Calculated properties

Q: What does r2SCAN+rVV10 give for a Mg adatom on bare InAs(110) (remark: the adatom is metastable, as it's lower once it enters or rearranges the surface)?
A: The distance to the nearest As atom (at its lowest site) is 2.75 Å, the height above the clean surface's outermost atom (at its lowest site) is 0.55 Å, the Bader charge (at its lowest site) is 1.39 e and the magnitude of its Hirshfeld spin moment (at its lowest site) is 0.00 μB.